Simulation summary

compound; case; theory; remark; stable charge state across the a-InGaZnO4 band gap [e]
oxygen-vacancy–chlorine complex near the interface of an amorphous Al2O3 film on amorphous InGaZnO4; 5.1 Å into the amorphous Al2O3 from interface 1; HSE06; "one site in one model; shallow levels aren't counted"; 1
oxygen vacancy with incorporated chlorine near the interface of amorphous SiO2 on amorphous InGaZnO4, model 2; 1.2 Å into the amorphous InGaZnO4 from interface 1; HISS; "one site in one model; shallow levels aren't counted"; 1